DFT results

Compound	Case	Theory	Result
gaseous NiHI⁻	doublet, anion of: hydridoiodonickel	ωB97X-D3(BJ)	d(Ni–H) 1.542 angstrom; d(Ni–I) 2.488 angstrom; H–Ni–I angle 180 deg
gas-phase ligand-exchange reaction NiCl$_2$ + AlH$_3$ → NiHCl + AlH$_2$Cl	-	ωB97X-D3(BJ)	distance between the newly bonded Ni and H atoms in the first product 1.52 angstrom; Mayer bond order of the new Ni-H bond in the first product 0.96; q_Ni (Hirshfeld, product 1) 0.42 e; Al-Cl distance (new bond, second product) 2.10 angstrom; Mayer bond index for the Al-Cl bond formed in the second product 1.18; Hirshfeld charge on Al in the second product 0.52 e